Simulation summary

With r2SCAN, we obtain for an O atom (bonded to 4 In; to 3 In without the defect; 2.20 Å from the defect) at an O vacancy with one H 4.1 Å away (charge +1; as H on metal; the missing O was bonded to 4 In; the metals nearest to the vacant site are In at 2.2 Å, In at 2.3 Å, In at 2.5 Å, In at 2.7 Å and Zn at 2.9 Å) in amorphous ternary oxide containing indium and zinc in a mole ratio of 5 to 1 (remark: not checked against measurements; a learned potential made the glass; without the cell's charged background, about 0.2 eV higher per unit of positive charge; with the core hole its sign may differ) an O 1s binding energy shift without final-state effects, relative to the O average in the defect-free film of 0.33 eV and an initial-state oxygen 1s core-electron binding energy minus that of the same atom without the defect of 0.25 eV.

With DLPNO-CCSD(T)/CBS//B3LYP-D4 plus ωB97M-V/SMD solvation, we obtain for the cleavage of the Si–N bond by HF in water for the SiF3-N(CH3)SiH3 cluster model of SiCN (3 additional explicit water molecules, 1 M etchant, associative mechanism) (remark: this method missed its lab check) a relative Gibbs free energy of transition state 4 at 25 °C (Si–N bond cleavage and H transfer, separated reactants = 0) of 5.8 kJ/mol and a ΔG(separated reactants → product complex) at 25 °C of -75.9 kJ/mol.

Calculations on V_O–Cl complex near the a-HfO2/a-InGaZnO4 interface (5.7 Å from interface 1 on the amorphous HfO2 side) with TASK (remark: one site in one model; a metastable level in HSE06; the defect moves or rebonds away from this site; includes a wider rearrangement of the stack; the same calculation in HSE06 missed its lab check) yield an ε(+2/+1) − E_VBM, a-InGaZnO4 of 0.36 eV.

Calculations on the surface reaction Rh(CH2CHCH2)3_ads → Rh(CH2CHCH2)2(CH2CHCH)_ads + H_ads on Rh(211) with 11.2 × 10¹⁴ cm⁻² of preadsorbed H (slab cell with a surface area of 1.78 nm²) with RPBE//rev-vdW-DF2 (remark: only an estimate, as no saddle converged; the reactant is unbound in this method, so this means little) yield an ETS − EIS, with the adsorbed reactant as initial state of 0.55 eV.

Calculations on a Si vacancy with N in place of C beside it near the interface of nitrided SiO2 on the polar faces of 4H-SiC (Si-face 4H-SiC(0001)/nitrided SiO2 interface 1, 3.2 Å on the 4H-SiC side) with r2SCAN (remark: one site in one model; the defect moves or rebonds away from this site; its rebonding leaves an atom further out short of a bond; not checked against measurements) yield a passivation reaction energy (negative if exothermic) exchanging atoms with N2 molecules and graphite (Fermi level at mid-gap of 4H-SiC) of -2.95 eV.

With rev-vdW-DF2, we obtain for the reaction Mo(NH3)P(PF3)3* → MoP(PF3)3* + NH3* on Mo/N-terminated β-Mo2N(001) a breaking Mo-N bond distance at the TS of 2.75 Å, an imaginary frequency of the transition state (magnitude, rigid slab) of 198 1/cm, a net charge on the adsorbate at the saddle point (Bader partitioning) of -1.12 e and a zero-point energy contribution to the forward activation barrier of -0.06 eV.

Calculations on aqueous Ge–Ge hydrolysis of the germanium model cluster Ge(GeH3)(OH)2–GeH3 (1 additional explicit water molecule(s), neat water, direct mechanism without adduct) with LC-ωPBE-D3(BJ)/SMD//B3LYP-D4 (remark: this method missed its lab check) yield a ΔG of the reactant complex vs. separated reactants (25 °C) of 16.2 kJ/mol, a Gibbs energy of the transition state relative to the separated reactants (Ge-O forming, Ge-Ge breaking and H transfer, 25 °C) of 169.6 kJ/mol and a ΔG(separated reactants → product complex) at 25 °C of 6.4 kJ/mol.

With DD-PBE0 on HSE06 geometries, we obtain for the zinc-zinc pair (ZnAl–ZnAl) in w-AlN (charge -1, spin 1/2, about Cs symmetry, nucleus: N with 2 Al at 1.86 Å and 2 Zn at 2.03 to 2.10 Å, with the most spin) an isotropic part of the nitrogen-14 hyperfine tensor of 15.1 MHz, a ¹⁴N anisotropic hyperfine constant b (A∥ = a + 2b) of 28.1 MHz, a CQ(¹⁴N) of 5.30 MHz and a spin density integrated over the atom's Voronoi cell of 0.584 electrons.

Calculations on polar orthorhombic (Pca21) ZrO2 with Sr on 6.25% of the cation sites and compensating vacancies on 3.12% of the O sites (epitaxial constraint: polar phase (111), biaxial strain -2%, orientation of lowest energy for this phase, 1 SQS, Zr30Sr2O62) with HSE06 on r2SCAN+rVV10 geometries (remark: not checked against measurements) yield a highest occupied level relative to that of the polar Pca2_1 film, aligned at the anions of 0.00 eV and a lowest unoccupied level relative to that of the polar Pca21 film, aligned at the anions of 0.00 eV.

With binary-encounter-Bethe (BEB) theory on G0W0 levels//ωB97X-D3(BJ), we obtain for gaseous GaCl2(NMe3) (name: dichloro(trimethylamine)gallium) (remark: not checked against measurements) a σ_ion (total, electron impact, 50 eV) of 20.2 Å², a σ_ion (total, electron impact, 70 eV) of 21.2 Å², a σ_ion (total, electron impact, 100 eV) of 20.5 Å², a σ_ion (total, electron impact, 200 eV) of 16.3 Å², a σ_ion (total, electron impact, 500 eV) of 9.75 Å² and a σ_ion (total, electron impact, 1000 eV) of 5.99 Å².

With ωB97M-V/SMD//B3LYP-D4, we obtain for the first intermediate in the aqueous cleavage of the Si-N bond of Si(CH3)2(NH2)-NHSiH3 (a cluster model of SiCN) by HF with HCl (3 further explicit waters, etchant at 1 mol/L, its parts already together, associative path; at this point: adduct) a Si-N Wiberg bond order (bond to the leaving group) of 0.71, a net atomic charge of the silicon centre from intrinsic atomic orbitals of 1.61 e, an IAO charge q(N) of the leaving atom of -1.12 e and a Wiberg bond order of the new Si–F bond of 0.42.

Calculations on an O atom (bonded to 2 In and 1 Zn; 3.84 Å from the defect) at an O vacancy holding one H (charge -1; as H on metal; the missing O was bonded to 3 Ga; nearest metals Ga at 1.7 Å, Ga at 2.0 Å, Ga at 2.2 Å, Ga at 3.0 Å and Zn at 3.3 Å) in amorphous InGaZnO4 (cooled at 3 K/ps) with HSE06 on r2SCAN geometries (remark: such values missed their lab check; a learned potential made the glass; metals trap two of the electrons, and in HSE06 such forms are almost never as stable as charge +1) yield a ¹⁷O quadrupolar coupling constant C_Q of 6.26 MHz.

Calculations on the phosphorus-nitrogen pair (PSi–NO) in O4SiZr in I4_1/amd (charge -1, spin 1/2, about C1 symmetry, nucleus: Zr with 8 O at 2.20 to 2.32 Å, with the most spin) with PBEsol on HSE06 geometries (remark: this charge is never the stable one) yield a spin density integrated over the atom's Voronoi cell of 0.448 electrons.

Calculations on polar orthorhombic (Pca21) Hf0.25Zr0.75O2 with Ga on 12.5% of the cation sites and compensating vacancies on 3.12% of the O sites (stress-free, one quasi-random Zr21Hf7Ga4O62 cell, uniform polarization reversal with oxygen crossing the cation planes, through Pbcm) with HSE06 on r2SCAN+rVV10 geometries (remark: not checked against measurements; the polar phase is strongly distorted; includes an atom's hop to another site) yield a polarization reversal barrier of 169.9 meV per formula unit.

Calculations on a bilayer of GaSe-type GaInS2 (S-Ga-In-S from the bottom) on GaSe in AbbA BaaB stacking (stacking sequence read from the bottom up, capital letters denote anions, lattice-matched by strain) with optB86b-vdW (remark: not checked against measurements) yield a VBM energy with the top-side vacuum level set to zero of -6.189 eV and a conduction band edge Ec relative to the vacuum level on the upper side of -4.857 eV.

Calculations on the ligand transfer O* + Hhfac → O-H* + hfac*, which hands hfac to a top Ti atom (originally bonded to 5 O) on clean (110) facet of rutile-structured TiO2 (1.15 nm² slab cell) with ωB97M-V//r2SCAN+rVV10 (remark: not checked against measurements; sensitive to the slab's thickness) yield an E(TS) − E(adsorbed state) of 0.27 eV, a transition-state energy relative to the separated reactants of -1.12 eV, an Ea,rev of 0.29 eV and a maximum energy climb along the reaction path, from any state to a later one of 0.27 eV.

With rev-vdW-DF2 on r2SCAN+rVV10 geometries, we obtain for Cs adatom on free-standing 1H-phase MoS2 monolayer with three missing S columns about a single ring (remark: not checked against measurements) a trans-sheet penetration energy barrier measured from the as-landed position of 6.13 eV.

With ωB97X-D3(BJ), we obtain for gaseous TiH(vinyl)3⁻ (doublet, rearranged, anion of: hydridotrivinyltitanium) a shortest Ti–H interatomic distance of 1.809 Å and a shortest Ti–C interatomic distance of 2.143 Å.

Calculations on the reaction Si-H* + Cu(dmap)2 → Si-Cu(dmap)* + Hdmap (ligand exchange on a hydrogen-ended surface; dmap = 1-dimethylamino-2-propoxo) on H-covered Si(100)-(2×1) at 1 ML (one H per dimer atom) (in-plane supercell area 1.18 nm²) with r2SCAN+rVV10 yield a ΔZPE_ads before reaction of 0.00 eV and a ZPE correction to the reaction energy, separated reactants → separated products of 0.10 eV.

Calculations on a sodium atom occupying a gallium lattice site (NaGa) in β-Ga2O3 in C2/m (Ga site with O coordination number 6 and average bond distance 2.00 Å, supercell moment 1 μB for charge -1, 0 μB for charge -2) with DD-r2SCAN (remark: such values missed their lab check) yield a free-to-bound emission linewidth at 0 K (electron capture in charge state -1) of 0.58 eV.

Calculations on gaseous TeH(OtBu) (name: (tert-butoxo)hydridotellurium) with PBE0-D3(BJ)//ωB97X-D3(BJ) (remark: not checked against measurements; the ion is at best metastable) yield an adiabatic IP of 7.85 eV.

Calculations on the (11-20) face of 4H-SiC, initially bare, after adsorbing 0.9 HCl per square nanometre (1.07 nm² slab cell) with r2SCAN+rVV10 (remark: this method missed its lab check on level shifts) yield a ΔE_vac vs. the unmodified surface (referenced to the potential deep in the slab) of 0.07 eV.

Calculations on a lone Au adatom at a square-microfaceted A step on Ru(0001) with transition-state theory on PBEsol (remark: the same calculation in r2SCAN+rVV10 missed its lab check on barriers) yield a ledge-diffusion hop rate per path along the step bottom at 25 °C of 50000 s⁻¹, a ledge-diffusion hop rate per path along the step bottom at 100 °C of 1.8e+06 s⁻¹, a ledge-diffusion hop rate per path along the step bottom at 250 °C of 1.1e+08 s⁻¹ and a ledge-diffusion hop rate per path along the step bottom at 400 °C of 1e+09 s⁻¹.

Calculations on the vacancy-silver pair (VZn–AgZn) in cubic SZn (defect charge of -1) with r2SCAN (remark: such values missed their lab check, which had only other elements) yield a Zn 2p binding-energy shift from the defect-free crystal in the initial-state approximation (average of 2 atoms 4.2 Å from the defect center) of -0.60 eV, a zinc 2p initial-state chemical shift in binding energy, referenced to the perfect lattice and averaged over the 2 atoms in the lower-valued of 2 distinct sets lying 4.9 Å from the centre of the defect of -0.55 eV, a Zn 2p BE(defective) − BE(pristine), initial state only, 2-atom mean for the higher-valued of 2 kinds of site at 4.9 Å from the defect centre of -0.19 eV, a Zn 2p binding-energy shift from the defect-free crystal in the initial-state approximation (average of 2 atoms 5.0 Å from the defect center) of -0.45 eV and a Zn 2p binding energy shift relative to defect-free bulk in the initial-state approximation (single atom 6.0 Å from the defect centre) of 0.40 eV.